| compound | space group | system | theory | result |
|---|---|---|---|---|
| full-Heusler ScPd2Pb | - | - | MACE-MPA-0 (machine-learned potential) | cell volume per atom 18.7 Å³/atom |
| TiCu2Al | Fm-3m | In substituting for Al, 1 in 8 | DFT (PBEsol) | DOS within ~0.4 eV of EF 0.475 states/eV per atom |